LC-ωPBE-D3(BJ)/SMD//B3LYP-D4 predicts that the aqueous oxidation of the Si-Si bond of Si(OH)-Si across the dimer of a nine-atom cage cut from Si(100) and capped with H (a cluster model of silicon) by H2O2 (stepwise oxidation mechanism, 3 additional explicit waters, etchant concentration 1 mol/L) (remark: this method missed its lab check; in ωB97M-V/SMD it lies below a neighboring minimum, so is no barrier from that side) has a ΔG_TS1 referenced to the separate reactants (Si–O bond making and H transfer, T = 25 °C) of 79.3 kJ mol⁻¹.

LC-ωPBE-D3(BJ)/SMD//B3LYP-D4 gives Si–N bond cleavage in the silicon nitride cluster model Si(NH2)2F-NHSiH3 by HF with acetic acid in aqueous solution (3 additional explicit water molecules, 1 M preassociated etchant, associative pathway) (remark: this method missed its lab check; in ωB97M-V/SMD it lies below a neighboring minimum, so is no barrier from that side) an activation free energy from the separated reactants to the first transition state (Si–F bond formation) at 25 °C of 5.9 kJ mol⁻¹, a free energy of the hydrogen-transfer transition state TS2 with respect to the isolated reactants at 25 °C of -56.5 kJ mol⁻¹ and a free energy of the H-transfer transition state TS4 relative to the isolated reactants at 25 °C of -87.5 kJ mol⁻¹.